First-principles data

Compound; Case; Functional; Remark; Result
amorphous SiO2 with a surface OH concentration of 4.1 per nm²; reaction O-H* + SiH(NMe2)3 → O-SiH(NMe2)2* + HNMe2 (first ligand exchange), A = 1.45 nm² per surface cell; ωB97M-V//r2SCAN+rVV10; "not checked against measurements; one patch of a glass that a learned potential made"; "adsorption energy prior to reaction, negative for binding -1.24 eV; overall reaction energy, from separated reactants to separated products -1.02 eV; energy of the separated products relative to the separated reactants, at the best site found -1.36 eV; reaction energy to the adsorbed product state, referenced to the separated reactants, before desorption -1.29 eV; energy needed to release the adsorbed product into the gas phase 0.27 eV"
bare Si(100), with buckled dimers (p(2×2)); etch step SF4(g) → F (on 1 Si) + SF3 (on 1 Si) (SF4 breaking its S-F bond), 1.18 nm² cell; r2SCAN+rVV10; not checked against measurements; "pre-reaction adsorption energy (negative = favorable) -0.70 eV; reaction energy ΔEr (product relative to isolated reactants) -4.06 eV"